Simulation summary

| Formula | Space group | Case | Functional | Remark | Result |
|---|---|---|---|---|---|
| rhombohedral Al3 As5 B1 Ga1 | R3m, #160 | - | PBEsol | - | calculated minimum direct band gap 0.239 eV |
| rhombohedral Ag3 Bi6 Ni2 Pt1 | R3̄, #148 | - | PBEsol+DMFT | - | largest local d moment surviving at long times in the paramagnet 0.047 μB; largest instantaneous d-shell moment m_inst 0.956 μB; quasiparticle mass renormalisation 1.102 |
| Ag4In3GaO8 | P-3m1 | - | PET-MAD-S 1.6 (machine-learned potential) | - | min. optical phonon freq. at Γ (imag. as negative) 13.57 cm⁻¹; direction-averaged lattice contribution to the thermal conductivity at 300 K 9.199 W m⁻¹ K⁻¹; in-plane (⊥ c) lattice thermal conductivity at 300 K 8.224 W m⁻¹ K⁻¹; c-axis phonon thermal conductivity κ_ph at T = 300 K 11.15 W m⁻¹ K⁻¹; lattice thermal conductivity (κ_xx + κ_yy + κ_zz)/3 at 300 K with one isotope per element 9.242 W m⁻¹ K⁻¹ |
| orthorhombic La1 Mo1 N3 | Cmcm, #63 | - | r2SCAN | - | enthalpy of formation -1.05 eV per atom |
| hexagonal Ir5 Ni1 | P6̄m2, #187 | lattice fixed to that of NiCu₅ | PBEsol+DMFT | - | largest local d moment surviving at long times in the paramagnet 0.099 μB; largest instantaneous d-shell moment m_inst 0.999 μB; quasiparticle mass renormalisation 1.102 |
| rhombohedral ordered CdS₀.₈Se₀.₂ | R3m, #160 | - | B3LYP | without LO-TO splitting | highest-frequency Γ mode without LO–TO splitting 283 cm⁻¹ |
| orthorhombic Pd1 Ru1 Y2 Zn1 | Imm2, #44 | - | r2SCAN | - | DOS near E_F (about ±0.2 eV) 0.512 states/eV per atom |
| Mn3FeB4 | Pm | - | HSE06 | - | total magnetic moment per atom 1.43 μB/atom |